DFT results

HSE06 + Boltzmann transport with a constant mean free path run on MgIn (P4/mmm), r2SCAN structure (remark: the same calculation in r2SCAN missed its lab check; the mean Hall coefficient's sign depends on the scattering that is assumed) finished: low-field Hall coefficient R_0 for H ∥ a at T = 295 K = -0.316 ×10⁻¹⁰ m³/C, ordinary weak-field Hall coefficient at 295 K with the field along the c axis (negative for electron-like carriers) = -0.100 ×10⁻¹⁰ m³/C, ordinary ⟨R_H⟩ (295 K, B → 0, orientation average) = -0.244 ×10⁻¹⁰ m³/C
PBEsol + Boltzmann transport with a constant mean free path run on ScPd (Pm-3m), r2SCAN structure (remark: the same calculation in r2SCAN missed its lab check) finished: ordinary low-field Hall coefficient R_H at 295 K (negative for electrons) = -0.605 ×10⁻¹⁰ m³/C
r2SCAN + Boltzmann transport with a constant mean free path run on CdMo6Se8 (R-3), r2SCAN structure (remark: this method missed its lab check; the bands' parts of the mean Hall coefficient nearly cancel, so unequal scattering could change even its sign) finished: low-field Hall coefficient R_0 for H ∥ a at T = 295 K = 6.96 ×10⁻¹⁰ m³/C, ordinary weak-field Hall coefficient at 295 K with the field along the c axis (negative for electron-like carriers) = 6.49 ×10⁻¹⁰ m³/C, ordinary ⟨R_H⟩ (295 K, B → 0, orientation average) = 6.80 ×10⁻¹⁰ m³/C
LAK + Boltzmann transport with a constant relaxation time run on Ga₆PdLa (P4/mmm), r2SCAN structure (remark: the same calculation in r2SCAN missed its lab check on Hall coefficients for a constant mean free path; so anisotropic that a polycrystal's value can lie far from the mean) finished: low-field Hall coefficient R_0 for H ∥ a at T = 295 K = 4.13 ×10⁻¹⁰ m³/C, ordinary weak-field Hall coefficient at 295 K with the field along the c axis (negative for electron-like carriers) = 2.36 ×10⁻¹⁰ m³/C, ordinary ⟨R_H⟩ (295 K, B → 0, orientation average) = 3.54 ×10⁻¹⁰ m³/C
HSE06 + Boltzmann transport with a constant mean free path run on InCu₄Ca (F4̄3m), r2SCAN structure (remark: the same calculation in r2SCAN missed its lab check; the mean Hall coefficient's sign depends on the scattering that is assumed) finished: ordinary low-field Hall coefficient R_H at 295 K (negative for electrons) = -1.10 ×10⁻¹⁰ m³/C
r2SCAN + Boltzmann transport with a constant mean free path run on CdAu₃ (Pm3̄m), r2SCAN structure (remark: this method missed its lab check) finished: ordinary low-field Hall coefficient R_H at 295 K (negative for electrons) = -0.648 ×10⁻¹⁰ m³/C
PBEsol + Boltzmann transport with a constant relaxation time run on InMgLi₂ (Fm3̄m), r2SCAN structure (remark: the same calculation in r2SCAN missed its lab check on Hall coefficients for a constant mean free path) finished: ordinary low-field Hall coefficient R_H at 295 K (negative for electrons) = 0.725 ×10⁻¹⁰ m³/C
PBEsol + Boltzmann transport with a constant relaxation time run on ZnSrSb₂ (Pnma), r2SCAN structure, axes b < c < a (remark: the same calculation in r2SCAN missed its lab check on Hall coefficients for a constant mean free path; without dispersion, so weakly bound layers or chains may lie too far apart; its Fermi surface is small, so slight doping could change this greatly) finished: low-field Hall coefficient R_0 for H ∥ a at T = 295 K = -246 ×10⁻¹⁰ m³/C, normal Hall coefficient at 295 K (low field along b, negative for n-type conduction) = 326 ×10⁻¹⁰ m³/C, ordinary weak-field Hall coefficient at 295 K with the field along the c axis (negative for electron-like carriers) = 63.3 ×10⁻¹⁰ m³/C, ordinary ⟨R_H⟩ (295 K, B → 0, orientation average) = 47.8 ×10⁻¹⁰ m³/C
r2SCAN + spin-orbit coupling + Boltzmann transport with a constant relaxation time run on BiCu (Pmma), r2SCAN structure, axes b < a < c (remark: the same calculation in r2SCAN missed its lab check on Hall coefficients for a constant mean free path; without dispersion, so weakly bound layers or chains may lie too far apart; so anisotropic that a polycrystal's value can lie far from the mean) finished: low-field Hall coefficient R_0 for H ∥ a at T = 295 K = -0.921 ×10⁻¹⁰ m³/C, normal Hall coefficient at 295 K (low field along b, negative for n-type conduction) = -8.28 ×10⁻¹⁰ m³/C, ordinary weak-field Hall coefficient at 295 K with the field along the c axis (negative for electron-like carriers) = -0.169 ×10⁻¹⁰ m³/C, ordinary ⟨R_H⟩ (295 K, B → 0, orientation average) = -3.12 ×10⁻¹⁰ m³/C
HSE06 + Boltzmann transport with a constant mean free path run on D022 VNi3 (I4/mmm), r2SCAN structure (remark: the same calculation in r2SCAN missed its lab check; a component's sign depends on the scattering that is assumed) finished: low-field Hall coefficient R_0 for H ∥ a at T = 295 K = 1.38 ×10⁻¹⁰ m³/C, ordinary weak-field Hall coefficient at 295 K with the field along the c axis (negative for electron-like carriers) = 0.862 ×10⁻¹⁰ m³/C, ordinary ⟨R_H⟩ (295 K, B → 0, orientation average) = 1.21 ×10⁻¹⁰ m³/C
r2SCAN + Boltzmann transport with a constant mean free path run on Ni₃Hf₂Si₄ (Cmce), r2SCAN structure, axes a < c < b (remark: this method missed its lab check; a component's sign depends on the scattering that is assumed; so anisotropic that a polycrystal's value can lie far from the mean) finished: low-field Hall coefficient R_0 for H ∥ a at T = 295 K = 8.21 ×10⁻¹⁰ m³/C, normal Hall coefficient at 295 K (low field along b, negative for n-type conduction) = 2.20 ×10⁻¹⁰ m³/C, ordinary weak-field Hall coefficient at 295 K with the field along the c axis (negative for electron-like carriers) = -1.51 ×10⁻¹⁰ m³/C, ordinary ⟨R_H⟩ (295 K, B → 0, orientation average) = 2.97 ×10⁻¹⁰ m³/C
PBEsol + Boltzmann transport with a constant mean free path run on Bi₂CoHf₆ (P6̄2m), r2SCAN structure (remark: the same calculation in r2SCAN missed its lab check; so anisotropic that a polycrystal's value can lie far from the mean) finished: low-field Hall coefficient R_0 for H ∥ a at T = 295 K = -2.06 ×10⁻¹⁰ m³/C, ordinary weak-field Hall coefficient at 295 K with the field along the c axis (negative for electron-like carriers) = 30.7 ×10⁻¹⁰ m³/C, ordinary ⟨R_H⟩ (295 K, B → 0, orientation average) = 8.86 ×10⁻¹⁰ m³/C
r2SCAN + Boltzmann transport with a constant relaxation time run on Ga₇Rb (R3̄m), r2SCAN structure (remark: this method missed its lab check on Hall coefficients for a constant mean free path; a component's sign depends on the scattering that is assumed; so anisotropic that a polycrystal's value can lie far from the mean) finished: low-field Hall coefficient R_0 for H ∥ a at T = 295 K = -37.0 ×10⁻¹⁰ m³/C, ordinary weak-field Hall coefficient at 295 K with the field along the c axis (negative for electron-like carriers) = 23.4 ×10⁻¹⁰ m³/C, ordinary ⟨R_H⟩ (295 K, B → 0, orientation average) = -16.8 ×10⁻¹⁰ m³/C
r2SCAN + Boltzmann transport with a constant mean free path run on Pt₂Ba (Fd3̄m), r2SCAN structure (remark: this method missed its lab check; the mean Hall coefficient's sign depends on the scattering that is assumed) finished: ordinary low-field Hall coefficient R_H at 295 K (negative for electrons) = -4.30 ×10⁻¹⁰ m³/C
HSE06 + Boltzmann transport with a constant mean free path run on β-WB (Cmcm), r2SCAN structure, axes c < a < b (remark: the same calculation in r2SCAN missed its lab check) finished: low-field Hall coefficient R_0 for H ∥ a at T = 295 K = -0.405 ×10⁻¹⁰ m³/C, normal Hall coefficient at 295 K (low field along b, negative for n-type conduction) = -0.530 ×10⁻¹⁰ m³/C, ordinary weak-field Hall coefficient at 295 K with the field along the c axis (negative for electron-like carriers) = -1.15 ×10⁻¹⁰ m³/C, ordinary ⟨R_H⟩ (295 K, B → 0, orientation average) = -0.693 ×10⁻¹⁰ m³/C
PBEsol + Boltzmann transport with a constant mean free path run on Bi₃Ba (Pm3̄m), r2SCAN structure (remark: the same calculation in r2SCAN missed its lab check; without dispersion, so weakly bound layers or chains may lie too far apart; the lattice has imaginary phonons at 295 K in one or more functionals) finished: ordinary low-field Hall coefficient R_H at 295 K (negative for electrons) = 1.53 ×10⁻¹⁰ m³/C
PBEsol + Boltzmann transport with a constant mean free path run on ordered Mg₀.₇₅Hg₀.₂₅ (P6₃/mmc), r2SCAN structure (remark: the same calculation in r2SCAN missed its lab check; a component's sign depends on the scattering that is assumed) finished: low-field Hall coefficient R_0 for H ∥ a at T = 295 K = -4.71 ×10⁻¹⁰ m³/C, ordinary weak-field Hall coefficient at 295 K with the field along the c axis (negative for electron-like carriers) = -0.916 ×10⁻¹⁰ m³/C, ordinary ⟨R_H⟩ (295 K, B → 0, orientation average) = -3.45 ×10⁻¹⁰ m³/C
r2SCAN + spin-orbit coupling + Boltzmann transport with a constant relaxation time run on Co₂YB₂ (I4/mmm), r2SCAN structure (remark: the same calculation in r2SCAN missed its lab check on Hall coefficients for a constant mean free path) finished: low-field Hall coefficient R_0 for H ∥ a at T = 295 K = 2.03 ×10⁻¹⁰ m³/C, ordinary weak-field Hall coefficient at 295 K with the field along the c axis (negative for electron-like carriers) = 2.42 ×10⁻¹⁰ m³/C, ordinary ⟨R_H⟩ (295 K, B → 0, orientation average) = 2.16 ×10⁻¹⁰ m³/C
r2SCAN + Boltzmann transport with a constant relaxation time run on ZnPdY (Pnma), r2SCAN structure, axes b < a < c (remark: this method missed its lab check on Hall coefficients for a constant mean free path; so anisotropic that a polycrystal's value can lie far from the mean) finished: low-field Hall coefficient R_0 for H ∥ a at T = 295 K = 2.19 ×10⁻¹⁰ m³/C, normal Hall coefficient at 295 K (low field along b, negative for n-type conduction) = 4.61 ×10⁻¹⁰ m³/C, ordinary weak-field Hall coefficient at 295 K with the field along the c axis (negative for electron-like carriers) = 1.80 ×10⁻¹⁰ m³/C, ordinary ⟨R_H⟩ (295 K, B → 0, orientation average) = 2.87 ×10⁻¹⁰ m³/C
PBEsol + Boltzmann transport with electron-phonon scattering run on rock-salt TaC (remark: the same calculation in r2SCAN missed its lab check on Hall coefficients for a constant mean free path; the phonons aren't converged) finished: ordinary low-field Hall coefficient R_H at 295 K (negative for electrons) = -0.984 ×10⁻¹⁰ m³/C, Hall mobility limited by electron-phonon scattering at T = 295 K = 6.4 cm²/(V s)
PBEsol + Boltzmann transport with a constant relaxation time run on La3Tl5 (Cmcm), r2SCAN structure, axes b < a < c (remark: the same calculation in r2SCAN missed its lab check on Hall coefficients for a constant mean free path) finished: low-field Hall coefficient R_0 for H ∥ a at T = 295 K = -3.21 ×10⁻¹⁰ m³/C, normal Hall coefficient at 295 K (low field along b, negative for n-type conduction) = -4.90 ×10⁻¹⁰ m³/C, ordinary weak-field Hall coefficient at 295 K with the field along the c axis (negative for electron-like carriers) = -6.77 ×10⁻¹⁰ m³/C, ordinary ⟨R_H⟩ (295 K, B → 0, orientation average) = -4.96 ×10⁻¹⁰ m³/C
r2SCAN + Boltzmann transport with a constant relaxation time run on AgScGe (P6̄2m), r2SCAN structure (remark: this method missed its lab check on Hall coefficients for a constant mean free path; the mean Hall coefficient's sign depends on the scattering that is assumed; so anisotropic that a polycrystal's value can lie far from the mean) finished: low-field Hall coefficient R_0 for H ∥ a at T = 295 K = -3.35 ×10⁻¹⁰ m³/C, ordinary weak-field Hall coefficient at 295 K with the field along the c axis (negative for electron-like carriers) = 88.3 ×10⁻¹⁰ m³/C, ordinary ⟨R_H⟩ (295 K, B → 0, orientation average) = 27.2 ×10⁻¹⁰ m³/C
PBEsol + Boltzmann transport with a constant mean free path run on MoLu₆Sb₂ (P6̄2m), r2SCAN structure (remark: the same calculation in r2SCAN missed its lab check; without dispersion, so weakly bound layers or chains may lie too far apart; a component's sign depends on the scattering that is assumed; so anisotropic that a polycrystal's value can lie far from the mean) finished: low-field Hall coefficient R_0 for H ∥ a at T = 295 K = -32.3 ×10⁻¹⁰ m³/C, ordinary weak-field Hall coefficient at 295 K with the field along the c axis (negative for electron-like carriers) = 32.3 ×10⁻¹⁰ m³/C, ordinary ⟨R_H⟩ (295 K, B → 0, orientation average) = -10.8 ×10⁻¹⁰ m³/C
r2SCAN + spin-orbit coupling + Boltzmann transport with a constant relaxation time run on TiCuGe (Pnma), r2SCAN structure, axes b < a < c (remark: the same calculation in r2SCAN missed its lab check on Hall coefficients for a constant mean free path) finished: low-field Hall coefficient R_0 for H ∥ a at T = 295 K = 0.291 ×10⁻¹⁰ m³/C, normal Hall coefficient at 295 K (low field along b, negative for n-type conduction) = 5.62 ×10⁻¹⁰ m³/C, ordinary weak-field Hall coefficient at 295 K with the field along the c axis (negative for electron-like carriers) = 4.58 ×10⁻¹⁰ m³/C, ordinary ⟨R_H⟩ (295 K, B → 0, orientation average) = 3.50 ×10⁻¹⁰ m³/C
PBEsol + Boltzmann transport with electron-phonon scattering run on CrB-type NiB, axes a < c < b (remark: the same calculation in r2SCAN missed its lab check on Hall coefficients for a constant mean free path) finished: low-field Hall coefficient R_0 for H ∥ a at T = 295 K = 1.14 ×10⁻¹⁰ m³/C, normal Hall coefficient at 295 K (low field along b, negative for n-type conduction) = 3.75 ×10⁻¹⁰ m³/C, ordinary weak-field Hall coefficient at 295 K with the field along the c axis (negative for electron-like carriers) = 1.62 ×10⁻¹⁰ m³/C, ordinary ⟨R_H⟩ (295 K, B → 0, orientation average) = 2.17 ×10⁻¹⁰ m³/C, phonon-limited Hall mobility at 295 K from direction-averaged transport coefficients = 22 cm²/(V s)
r2SCAN + Boltzmann transport with a constant mean free path run on Mg₃La (Fm3̄m), r2SCAN structure (remark: this method missed its lab check) finished: ordinary low-field Hall coefficient R_H at 295 K (negative for electrons) = -2.01 ×10⁻¹⁰ m³/C
PBEsol + Boltzmann transport with a constant mean free path run on Bi₅ZnK₆ (Pmmn), r2SCAN structure, axes a < c < b (remark: the same calculation in r2SCAN missed its lab check; without dispersion, so weakly bound layers or chains may lie too far apart; its Fermi surface is small, so slight doping could change this greatly; the mean Hall coefficient's sign depends on the scattering that is assumed; so anisotropic that a polycrystal's value can lie far from the mean; numerically unsure, as it hardly conducts in one direction) finished: low-field Hall coefficient R_0 for H ∥ a at T = 295 K = -442 ×10⁻¹⁰ m³/C, normal Hall coefficient at 295 K (low field along b, negative for n-type conduction) = 27.4 ×10⁻¹⁰ m³/C, ordinary weak-field Hall coefficient at 295 K with the field along the c axis (negative for electron-like carriers) = 42.3 ×10⁻¹⁰ m³/C, ordinary ⟨R_H⟩ (295 K, B → 0, orientation average) = -124 ×10⁻¹⁰ m³/C
r2SCAN + spin-orbit coupling + Boltzmann transport with a constant mean free path run on SnPt₅P (P4/mmm), r2SCAN structure (remark: the same calculation in r2SCAN missed its lab check; the lattice has imaginary phonons at 295 K in one or more functionals; a component's sign depends on the scattering that is assumed) finished: low-field Hall coefficient R_0 for H ∥ a at T = 295 K = -1.37 ×10⁻¹⁰ m³/C, ordinary weak-field Hall coefficient at 295 K with the field along the c axis (negative for electron-like carriers) = -3.40 ×10⁻¹⁰ m³/C, ordinary ⟨R_H⟩ (295 K, B → 0, orientation average) = -2.05 ×10⁻¹⁰ m³/C
r2SCAN + spin-orbit coupling + Boltzmann transport with a constant mean free path run on ReTaSi (P6̄2m), r2SCAN structure (remark: the same calculation in r2SCAN missed its lab check; the mean Hall coefficient's sign depends on the scattering that is assumed; may not be converged) finished: low-field Hall coefficient R_0 for H ∥ a at T = 295 K = -0.864 ×10⁻¹⁰ m³/C, ordinary weak-field Hall coefficient at 295 K with the field along the c axis (negative for electron-like carriers) = -0.248 ×10⁻¹⁰ m³/C, ordinary ⟨R_H⟩ (295 K, B → 0, orientation average) = -0.659 ×10⁻¹⁰ m³/C
HSE06 + Boltzmann transport with a constant mean free path run on Sn₂PdCa (Cmcm), r2SCAN structure, axes a < c < b (remark: the same calculation in r2SCAN missed its lab check; a component's sign depends on the scattering that is assumed) finished: low-field Hall coefficient R_0 for H ∥ a at T = 295 K = -2.09 ×10⁻¹⁰ m³/C, normal Hall coefficient at 295 K (low field along b, negative for n-type conduction) = 3.79 ×10⁻¹⁰ m³/C, ordinary weak-field Hall coefficient at 295 K with the field along the c axis (negative for electron-like carriers) = 2.65 ×10⁻¹⁰ m³/C, ordinary ⟨R_H⟩ (295 K, B → 0, orientation average) = 1.45 ×10⁻¹⁰ m³/C
r2SCAN + Boltzmann transport with a constant mean free path run on NiZrSb (Pnma), r2SCAN structure, axes b < a < c (remark: this method missed its lab check) finished: low-field Hall coefficient R_0 for H ∥ a at T = 295 K = 5.45 ×10⁻¹⁰ m³/C, normal Hall coefficient at 295 K (low field along b, negative for n-type conduction) = 3.49 ×10⁻¹⁰ m³/C, ordinary weak-field Hall coefficient at 295 K with the field along the c axis (negative for electron-like carriers) = 1.94 ×10⁻¹⁰ m³/C, ordinary ⟨R_H⟩ (295 K, B → 0, orientation average) = 3.63 ×10⁻¹⁰ m³/C
LAK + Boltzmann transport with a constant relaxation time run on fcc YH₂, r2SCAN structure (remark: the same calculation in r2SCAN missed its lab check on Hall coefficients for a constant mean free path) finished: ordinary low-field Hall coefficient R_H at 295 K (negative for electrons) = -0.041 ×10⁻¹⁰ m³/C